{"formula": "amorphous In-Zn mixed oxide with a molar In-to-Zn ratio of 1:5", "case": "O atom (bonded to 4 Zn; 3.85 Å from the defect) at an O vacancy holding two H (charge +2; as one H on metal and a hydroxyl; the missing O was bonded to 2 In and 2 Zn; nearest metals Zn at 1.8 Å, In at 2.4 Å, In at 2.4 Å, Zn at 2.8 Å and Zn at 3.6 Å)", "xc": "HSE06 on r2SCAN geometries", "remark": "such values missed their lab check; a learned potential made the glass", "C_Q(¹⁷O) [MHz]": 5.53}
{"formula": "cubic zinc-blende BeO with 16.7% of the cations substituted by Mg", "case": "fully relaxed Be₄₀Mg₈O₄₈ supercell, one special quasi-random structure", "xc": "r2SCAN+rVV10", "mean Bader charge on Be atoms [e]": 1.76, "mean Bader charge on Mg atoms [e]": 1.72, "mean Bader charge on O atoms [e]": -1.75}
{"formula": "hexagonal MoTe₂", "case": "substitutional Bi impurity at the Mo site (BiMo)", "xc": "r2SCAN+rVV10", "remark": "the spin is unsure", "unpaired electron count at charge -2": 1, "m_loc(Bi), q = -2, PAW-sphere projection [Bohr magnetons]": 0.00}
{"formula": "Ta at the Σ5 (001) twist grain boundary in fcc Cu", "case": "one solute atom per 0.64 nm²", "xc": "RPBE", "remark": "only its sign in r2SCAN was checked against measurements", "Rice-Wang strengthening energy per solute atom (positive = strengthening, negative = embrittling), solute left at its as-cleaved site [eV]": 1.33}
{"formula": "hydroxylated wurtzite ZnO(10-10), with 3.0 terminal OH, 3.0 bridging OH and 3.0 H2O per nm²", "case": "F atom (in F6Mo; bonded to Mo; one of 3 alike) of reacted MoF6 (turned into F6MoO (with O from the slab, on Zn)), coverage 0.75 per nm²", "xc": "r2SCAN on r2SCAN+rVV10 geometries", "remark": "other products may be lower", "Bader charge on F in the ground state [e]": -0.58, "final-state partial charge on F from Bader analysis, including the charge of the core hole [e]": 0.04, "screening electrons gained by the adsorbate with the core hole (Bader count, which overstates charge transfer)": 0.25, "max–min spread in initial-state F 1s chemical shifts among like atoms [eV]": 0.10}
{"formula": "the reaction O3* → O2* + O* on Ir(211) precovered with 9.1 O per nm²", "case": "1.09 nm² cell", "xc": "harmonic transition-state theory on rev-vdW-DF2", "remark": "this method missed its lab check on clean surfaces' barriers; the layer has a lower arrangement that the search missed; the layer rearranges into a higher form than its reference, and a lower one may exist; the search may have missed a lower arrangement of the layer; any barrier to entering the layer is left out; no saddle, as the path falls straight to the products", "log10 of the reactive sticking coefficient at 300 °C, neglecting site blocking by the layer": 0.0}
{"formula": "2H-phase MoTe₂ (P63/mmc) with 2.08% F-for-Te substitution (dopant concentration 5.4×10²⁰ cm⁻³)", "case": "bulk layered crystal, periodic array of neutral dopants, at the undoped r2SCAN+rVV10 lattice, site symmetry m", "xc": "r2SCAN+rVV10", "remark": "not checked against measurements; another form is close in energy, and other methods may prefer it", "avg. NN bond length at the F atom [Å]": 2.392, "smallest interatomic separation between F and its nearest neighbors (NN) [Å]": 2.177, "largest distance from F to a nearest neighbor [Å]": 2.821, "displacement of the F atom from its ideal lattice site [Å]": 0.69, "magnetic moment per dopant atom [Bohr magnetons]": 1, "mean nearest-neighbour distance at the substitution site in the pristine host [Å]": 2.722}
{"formula": "amorphous In-Ga mixed oxide with a molar In-to-Ga ratio of 1:2", "case": "In atom (with a share of the trapped electrons; neighbours O at 2.09, 2.12, 2.25 and 2.30 Å; nearest metal In at 2.82 Å; 2.74 Å from the defect) at interstitial H (charge -1; as a hydroxyl; nearest metals Ga at 2.5 Å, Ga at 2.6 Å, In at 2.7 Å, In at 3.2 Å and Ga at 3.2 Å)", "xc": "HSE06 on r2SCAN geometries", "remark": "such values missed their lab check, which had only other elements; a learned potential made the glass; metals trap two of the electrons, and in HSE06 such forms are almost never as stable as charge +1; the sign means little, as η is near 1", "C_Q (e²qQ/h) of ¹¹⁵In [MHz]": 198, "quadrupolar asymmetry": 0.92}
{"formula": "SnO₂", "sg": "No. 136", "case": "rutile-type structure, uniaxial tension along [100], other stresses relaxed", "xc": "r2SCAN meta-GGA", "lowest phonon frequency at 15% tensile strain (small-supercell wavevectors, translational modes excluded, negative if imaginary) [THz]": 2.47, "lowest phonon frequency at 22.5% tensile strain (small-supercell wavevectors, translational modes excluded, negative if imaginary) [THz]": 1.01}
{"formula": "amorphous In-Ga mixed oxide with a molar In-to-Ga ratio of 3:1", "case": "O atom (neighbours In at 2.08 Å (which has 5 O), In at 2.12 Å (5 O), In at 2.12 Å (5 O); 2.68 Å from the defect) at an O vacancy (charge +2; the missing O was bonded to 3 In; nearest metals In at 2.4 Å, In at 2.6 Å, In at 2.8 Å, In at 2.8 Å and Ga at 2.9 Å), smeared by 1 eV, energy axis anchored to the peak position measured for ZnO", "xc": "LAK with a full core hole on r2SCAN geometries", "remark": "such values missed their lab check; a learned potential made the glass", "photon energy at which the O K-edge absorption cross section first reaches 0.25 Mb [eV]": 531.05, "spectral centroid E_c of the oxygen K-edge absorption in the range 528 to 548 eV [eV]": 537.96, "location of the 1st of 4 maxima in the O K-edge absorption cross-section [eV]": 533.5, "hν at the 2nd of 4 O K-edge absorption maxima [eV]": 537.3, "O K-edge XAS peak energy E_peak (3rd of 4) [eV]": 539.6, "location of the 4th of 4 maxima in the O K-edge absorption cross-section [eV]": 544.1}
{"formula": "surface reaction HCOOH(ads) → HCO(ads) + OH(ads) on N(CH₃)₂-covered Mo(110) (4.5 N(CH₃)₂ per nm²)", "case": "in-plane cell area 1.12 nm²", "xc": "harmonic transition-state theory on RPBE//rev-vdW-DF2", "remark": "the layer rearranges into a higher form than its reference, and a lower one may exist; any barrier to entering the layer is left out", "log10 of the reactive sticking coefficient at 300 °C, neglecting site blocking by the layer": -13.8}
{"formula": "4H-SiC", "case": "Sc-C pair (Sc(Si)–Cᵢ), 4H polytype, charge -2, spin 1/2, on the quasi-cubic site of Si, about Cs symmetry, nucleus: Sc with 5 C at 2.09 to 2.17 Å, part of the defect, 2.09 Å from the atom with the most spin", "xc": "DD-PBE0 on HSE06 geometries", "remark": "transition-metal guests' couplings missed their lab check", "⁴⁵Sc isotropic hfc constant [MHz]": -14.7, "⁴⁵Sc dipolar hyperfine coupling constant T (A_∥ = a_iso + 2T) [MHz]": 19.6}